First-principles data

1. CsCdInS3 (Cmcm): vdW-DF3-opt2 computed least direct gap 1.30 eV
2. RbTeO3 (C2/c): hybrid DFT (HSE06) computed least direct gap 1.90 eV
3. thallium tetrafluoroborate (TlBF4) (No. 62): hybrid DFT (HSE06) computed least direct gap 6.85 eV, computed band gap with spin-orbit coupling 6.49 eV
4. O'3-sodium nickel oxide (No. 12): DFT (r2SCAN) computed least direct gap 0.63 eV